Simulation summary

1. α-quartz SiO2, pair made of a H interstitial defect and Si-site Hf (H(i)–Hf(Si)), charge 0, spin 1/2, about C1 symmetry, nucleus: O with 1 Si at 1.60 Å and 1 Hf at 1.93 Å, 2.43 Å from the atom with the most spin: DD-PBE0 on HSE06 geometries (remark: this charge is never the stable one) ¹⁷O hyperfine coupling (Axx + Ayy + Azz)/3 -11.0 MHz, A_dip(¹⁷O) (A∥ = A_iso + 2A_dip) -6.81 MHz, e²qQ/h for ¹⁷O -2.91 MHz, N↑ − N↓ in the atom's Voronoi cell 0.035 electrons
2. monoclinic HfO2 [#14], Hf-site Cu (Cu(Hf)), charge -1, spin 1, about C1 symmetry, nucleus: O with 1 Cu at 1.95 Å and 2 Hf at 2.05 to 2.06 Å, 1.95 Å from the atom with the most spin: r2SCAN on HSE06 geometries (remark: the ground state is unsure; in a test radical the isotropic part was over 25% off the all-electron value) ¹⁷O hyperfine coupling (Axx + Ayy + Azz)/3 -34.2 MHz, A_dip(¹⁷O) (A∥ = A_iso + 2A_dip) -22.5 MHz